Cu3Al2GaSe6 in C2, constrained to the Cu3Al2InSe6 lattice by GAM -> calculated smallest valence-to-conduction band gap at the same k-point 0.629 eV